{"formula": "bare ruthenium(0001)", "case": "reaction Hf(OtBu)4 → C16H35HfO4* + H* (by C-H scission; Hf(OtBu)4 = tetrakis(tert-butoxo)hafnium) at a full inhibitor layer of 3-hexyne (bound by hexyne → C6H9* + ½ H2; 3.2 per nm²), less one molecule per cell,, in-plane cell area 1.57 nm²", "xc": "rev-vdW-DF2//r2SCAN+rVV10", "remark": "not checked against measurements", "TS energy relative to separated reactants [eV]": 0.93, "activation barrier relative to the adsorbed state [eV]": 1.66, "increase in TS energy caused by the inhibitor, relative to the uninhibited surface, each at its best site [eV]": 2.47, "reaction energy to the adsorbed products, relative to the separated reactants [eV]": 0.16}
{"formula": "amorphous SiO2 film surface with an areal OH density of 4.1/nm²", "case": "MoO2Cl2 adsorbed on a full inhibitor layer of pinacolborane (bound by HBpin + H* → BC6H12O2* + H2; 2.8 per nm²), in-plane cell area 1.45 nm²", "xc": "transition-state theory on optB88-vdW//r2SCAN+rVV10", "remark": "not checked against measurements; one patch of a glass that a learned potential made; the reference layer relaxed to a lower form; the slab has a lower form; with estimated vibrations", "250 °C rate constant for desorption as the intact molecule, as log10(k/s⁻¹)": 12.0, "400 °C rate constant for desorption as the intact molecule, as log10(k/s⁻¹)": 13.0}
{"formula": "amorphous InGaZnO4", "case": "H atom (neighbours In at 1.72 Å (which has 4 O), Zn at 1.84 Å (5 O); nearest O at 2.50 and 2.63 Å; H at 2.21 Å) at an O vacancy holding two H (charge 0; as two H on metals; the missing O was bonded to 1 In and 2 Ga; nearest metals Ga at 2.0 Å, Ga at 2.0 Å, In at 2.4 Å, Zn at 2.9 Å and Zn at 3.0 Å)", "xc": "DFT-r2SCAN", "remark": "such values missed their lab check, which had only other elements; a learned potential made the glass", "nuclear quadrupole coupling constant C_Q of ²H [MHz]": 0.084, "ηQ": 0.09}
{"formula": "a-La2Si2O7", "case": "reaction Si-O + H2O → Si-OH + H-O of one molecule with one Si-O bond, lowest-lying among such bonds considered", "xc": "r2SCAN+rVV10", "remark": "this method missed its lab check on reaction energies; a learned potential made the glass; the search is unsure in glasses with a metal", "ΔrE relative to the infinitely separated molecule and glass, negative if exoergic [eV]": -1.39}
{"formula": "antiferrodistortive strontium titanate", "case": "Cu-for-Ti substitution, charge -1, spin 1, about C1 symmetry, nucleus: Cu with 6 O at 1.97 to 2.00 Å, part of the defect and with the most spin", "xc": "DFT-HSE06", "remark": "transition-metal guests' couplings missed their lab check; some of the distortion may be the host's own; the orbital term is left out, and may be large", "⁶³Cu anisotropic HFCC T with A∥ = A_iso + 2T [MHz]": -1.01}
{"formula": "the reactant complex of the gas-phase ligand exchange MoH2Cp2 + Al(CH3)3 → MoH2(CH3)Cp + Al(CH3)2Cp", "case": "singlet", "xc": "PW6B95-D3(BJ)//ωB97X-D3(BJ)", "remark": "not checked against measurements", "ΔH_298 with respect to the isolated reactants [kJ/mol]": -78.2}
{"formula": "(0001)-oriented α-Al2O3 with a hydroxylated surface (15.3 bridging OH sites/nm²)", "case": "band of the O-H stretch of hydrogen-bonded OH bonded to two Al (the 3rd highest in wavenumber of 3 such; one mode per cell) at the reacting site after the step O-H* + SiMe3Cl → O-SiMe3* + HCl, 1.4 nm² per periodic cell", "xc": "DFT-PBEsol", "remark": "such values missed their lab check in r2SCAN+rVV10; the product may have lower forms", "ν̃_harm [cm-1]": 3527}
{"formula": "gaseous Cu(hfac)(cod)", "case": "cod: 1,5-cyclooctadiene, hfac: hexafluoroacetylacetonate", "xc": "PBE0-D3(BJ)", "shortest bond length from the central Cu to a ligand C atom [Å]": 1.998, "longest Cu-C bond length from the central atom to a ligand [Å]": 2.634, "shortest bond length from the central Cu to a ligand O atom [Å]": 1.963, "longest Cu-O bond length from the central atom to a ligand [Å]": 1.966, "IAO atomic charge at the Cu centre [e]": 0.90, "Bader partial charge on the central copper atom [e]": 0.75}
{"formula": "a Ge dangling bond (backed by two Si and one Ge) with added F near the interface of SiO2 on relaxed Si0.25Ge0.75(001)", "case": "1.4 Å into the Si0.25Ge0.75 from interface 1", "xc": "DFT-r2SCAN", "remark": "one site in one model; the site was built around H, so may be tight; a lower structure may be missing; not checked against measurements", "ΔE(passivation) with F2 molecules as the source or sink of atoms, for εF at midgap in Si0.25Ge0.75 (negative values exothermic) [eV]": -3.90, "passivation reaction energy (negative if exothermic) from HF, releasing 1/2 H2 (Fermi level at mid-gap of Si0.25Ge0.75) [eV]": -1.08}
{"formula": "reaction Ta(N(CH3)2)5(g) + 2 SiH4(g) → TaSi2(s) + 5 CH3NCH2(g) + 13/2 H2(g)", "xc": "optB88-vdW//rev-vdW-DF2", "remark": "this method missed its lab check, putting depositions too far uphill", "reaction energy (electronic) [eV]": 5.83, "free energy of reaction, ΔGr, at 200 °C and a partial pressure of 1 bar for each gas [eV]": -0.85, "free energy of reaction, ΔGr, at 300 °C and a partial pressure of 1 bar for each gas [eV]": -2.03, "free energy of reaction, ΔGr, at 400 °C and a partial pressure of 1 bar for each gas [eV]": -3.23}
{"formula": "P42/nmc-phase ZrO2 with 1.56% O-site vacancies left uncompensated", "case": "sharing the in-plane lattice of the polar phase's (111) film at +2% biaxial strain, in the orientation where its own energy is lowest, Zr32O63 computational cell", "xc": "DFT-r2SCAN", "remark": "the same calculation in r2SCAN+rVV10 missed its lab check; the tetragonal cell is distorted, and is tetragonal only on average; functionals disagree widely", "mean static relative permittivity at constant strain": 40.0, "static εzz at fixed strain, z along the film normal and the fourfold axis at about 55° to z": 30.1, "lowest principal low-frequency permittivity at constant strain, electronic plus ionic": 18.6, "intermediate principal component of the static permittivity tensor (clamped)": 36.8, "largest eigenvalue of the static dielectric tensor at fixed strain": 64.7}
{"formula": "antipolar orthorhombic (Pbca) HfO2 with Ce on 6.25% of the cation sites, with the dopants filling adjacent cation planes in turn, normal to the polar phase's c axis", "case": "stress-free, Hf30Ce2O64 cell", "xc": "r2SCAN+rVV10", "Ce effective coordination number": 6.8, "mean bond length around Ce [Å]": 2.259, "Hf effective coordination number": 6.9, "mean bond length around Hf [Å]": 2.137, "O effective coordination number": 3.4, "mean bond length around O [Å]": 2.140}
{"formula": "tetragonal Hf0.5Zr0.5O2:Si (P42/nmc, Si at 9.38% of cations)", "case": "zero stress, one Zr15Hf14Si3O64 special quasirandom structure (SQS)", "xc": "r2SCAN+rVV10", "remark": "not checked against measurements; the tetragonal cell is distorted, and is tetragonal only on average", "shortest lattice parameter of the pseudocubic cell [Å]": 5.028, "median of the three pseudocubic lattice parameters [Å]": 5.029, "longest pseudocubic lattice parameter [Å]": 5.237}
{"formula": "bare copper(111)", "case": "reaction SiMe3(OMe) → SiMe3* + OMe* (SiMe3(OMe) = methoxytrimethylsilane), in-plane cell area 0.88 nm²", "xc": "r2SCAN+rVV10", "remark": "this method missed its lab check on barriers", "activation barrier relative to the adsorbed state [eV]": 1.38, "TS energy relative to separated reactants [eV]": 0.69}
{"formula": "gas-phase dissociative ionization e⁻ + Ta(NMe2)5 → Ta(NMe2)4 + NMe2⁺ + 2 e⁻", "xc": "ωB97M-V//ωB97X-D3(BJ)", "remark": "not checked against measurements; a ground state's spin is unsure; the ion is taken intact, though it has a lower isomer", "thermochemical onset at 0 K [eV]": 11.65}
{"formula": "otherwise H-covered Si(110)", "case": "band of the bend of GeH bonded to Ge and two Si (2 modes per cell) at the reacting site after the step SiH4(g) → SiH3* + H* (at two bonded surface atoms (bare Ge and bare Ge)), 1.3 nm² cell", "xc": "DFT-PBEsol", "remark": "the product may have lower forms", "harmonic band position averaged over modes with intensities as weights [cm-1]": 548}
{"formula": "the reaction SiCH3* + H* → CH4* + Si* on Si-terminated C49-TiSi2(021) (axes a < c < b)", "xc": "RPBE//rev-vdW-DF2", "remark": "not checked against measurements", "reaction energy E_rxn, non-interacting separate adsorbates [eV]": 0.36}
{"formula": "monoclinic HfO2", "sg": "P21/c", "case": "Si on Hf's site next to interstitial O, charge 0, at a 4-fold site of O, C1 symmetry, local vibrational mode: the 2nd highest of 2, mainly a stretch of O-Si", "xc": "PBEsol at r2SCAN's lattice", "remark": "its lab check passed, but had no case like this; may lie within the host's longitudinal optical band", "ν_harm [cm-1]": 807}
{"formula": "(10-16) symmetric tilt boundary about the [1-210] axis in hexagonal close-packed Re", "xc": "DFT-PBEsol", "remark": "the same calculation in r2SCAN missed its lab check; may depend on the cell's size", "grain-boundary energy, γGB [J/m2]": 1.709}
{"formula": "gaseous ZrF4", "xc": "PBE0-D3(BJ)", "dipole moment [D]": 0.00, "HOMO energy level [eV]": -12.21, "calculated HOMO/LUMO gap, ΔEH-L [eV]": 11.00, "zero-point vibrational energy (ZPVE) [kJ/mol]": 21.3, "S°(298 K) [J/(mol K)]": 322, "harmonic IR peak position of the most intense band [cm-1]": 680}
{"formula": "Mo", "sg": "Im-3m", "case": "P on Mo's site at the top of the slip by 1/2[11-1] on (112)", "xc": "PBEsol on r2SCAN geometries", "remark": "not checked against measurements", "segregation energy at the site closest to the fault plane (negative = bound) [eV]": -1.209}
{"formula": "bare tungsten(110)", "case": "reaction Hf(MeCp)2Me(OMe) → C14H19HfO* + H* (by C-H scission; Hf(MeCp)2Me(OMe) = methoxo(methyl)bis(methylcyclopentadienyl)hafnium) at a full inhibitor layer of ethanol (bound by EtOH → C2H5O* + ½ H2; 6.7 per nm²), less one molecule per cell,, A = 1.48 nm², P = 10 Pa", "xc": "transition-state theory on optB88-vdW//r2SCAN+rVV10", "remark": "not checked against measurements; the reference layer relaxed to a lower form; with estimated vibrations", "Arrhenius activation energy referenced to the adsorbed state at 250 °C [eV]": 2.02, "log10 k_fwd (k_fwd in s⁻¹, adsorbed reactant) at 250 °C": -8.8, "log10 of the reaction probability at 250 °C": -20.5}
{"formula": "cubic diamond (carbon)", "case": "interstitial Cl", "xc": "DFT-HSE06", "remark": "a lower state may be missing; this method missed its lab check on levels", "zero-phonon line for hole capture in charge state -1 [eV]": 3.03, "structural relaxation energy after a defect of charge -1 captures a hole [eV]": 0.18, "average phonon energy for hole capture in charge state -1 [meV]": 117, "lower bound on the Huang–Rhys factor S for hole capture in charge state -1": 1.6, "classical barrier for nonradiative hole capture in charge state -1 [eV]": 11.13, "luminescence peak if a centre of charge -1 captures a hole radiatively [eV]": 2.85}
{"formula": "a single Cu adatom on two layers of pseudomorphic Cu on Ir(111)", "xc": "r2SCAN+rVV10", "remark": "the added element's arrangement is assumed", "shortest interatomic distance to Cu at the equilibrium adsorption site (lowest in energy) [Å]": 2.35, "had at the global-minimum site (zero at the clean surface's outermost atom) [Å]": 1.71, "atoms-in-molecules (AIM) charge at the lowest-energy site [e]": -0.05, "magnitude of the Hirshfeld atomic spin population N↑ − N↓ of the adatom at the minimum-energy site [Bohr magnetons]": 0.00, "energy in the hcp hollow less that in the fcc hollow [eV]": 0.019}
{"formula": "gas-phase ionizing electron–CHF2CF2CH2F collision yielding F + CHF2CF2CH2⁺ + 2e with the ion in a rearranged structure", "case": "parent molecule: 1,1,2,2,3-pentafluoropropane", "xc": "r2SCAN-D4//ωB97X-D3(BJ)", "thermochemical onset at 0 K [eV]": 12.44}
{"formula": "nickel disilicide (NiSi2)", "sg": "Fm-3m", "case": "free-standing 1.24 nm thick (111) film, 12 atomic planes, both surfaces ending in Si 0.78 Å above the adjacent Ni plane as cut, ordered Cl overlayer adsorbed on the upper surface at a coverage of 8 atoms nm⁻²", "xc": "DFT-r2SCAN", "geometry-optimised interlayer separation (layers 1 and 2 from the top) [Å]": 0.889, "geometry-optimised interlayer separation (layers 2 and 3 from the top) [Å]": 0.524, "geometry-optimised interlayer separation (layers 3 and 4 from the top) [Å]": 1.696}
{"formula": "SiHBr2(a) → SiBr2(a) + H(a) on the Si-terminated (110) face of Mo3Si", "xc": "rev-vdW-DF2", "breaking Si-H bond distance at the TS [Å]": 2.59, "TS imaginary mode frequency with a frozen slab (absolute value) [cm-1]": 234, "net Bader charge of the adsorbate at the transition state [e]": -0.68, "zero-point vibrational energy correction to the forward reaction barrier [eV]": -0.07}
{"formula": "loss of one H atom from adsorbed CH2C(O)CHC(CH2)O to the Rh(111) surface, leaving CH2C(O)CHC(CH)O* and H*, at an iodine precoverage of 3.0 atoms per nm²", "case": "slab cell with a surface area of 1.01 nm²", "xc": "rev-vdW-DF2", "remark": "not checked against measurements", "reaction energy E_rxn, non-interacting separate adsorbates [eV]": 0.41}
{"formula": "a bilayer of WSSe (S-W-Se from the bottom) on WSe2 in AbA BaB stacking", "case": "sites lettered from the bottom, anions in capitals, strained to a common lattice", "xc": "optB86b-vdW", "remark": "not checked against measurements", "potential step ΔV (upper minus lower vacuum) [mV]": 641.9, "rigid-layer shear (C) mode frequency [cm-1]": 15.6, "interlayer breathing mode of rigid layers [cm-1]": 27.5}
{"formula": "Ni(CH2CHCH2)* → Ni* + CH2CHCH2* on the Ni/Si-terminated NiSi(111) surface", "xc": "optB88-vdW//rev-vdW-DF2", "remark": "this method puts whole depositions too far uphill", "reaction energy E_rxn, non-interacting separate adsorbates [eV]": -0.56}
{"formula": "rutile TiO2 with 1 Al for Ti and 1 Ta for Ti in 8 formula units", "case": "lowest arrangement found, (110) film at 0% biaxial strain, space group Cm, the ideal rutile cell's axes a ≤ b", "xc": "DFT (LDA)", "remark": "the same calculation in PBEsol on the r2SCAN+rVV10 structure missed its lab check; for one orientation of the dopants", "ε∞ along a": 6.57, "electronic dielectric constant ε∞ along b": 6.57, "high-frequency relative permittivity parallel to the c axis": 7.57}
{"formula": "NH2 adsorbed on bare β-Si3N4(0001)", "case": "coverage 0.67 per nm², intact", "xc": "r2SCAN+rVV10", "remark": "not checked against measurements; the surface is metastable, as it has a lower form", "adsorption energy (negative if bound) [eV]": -3.44}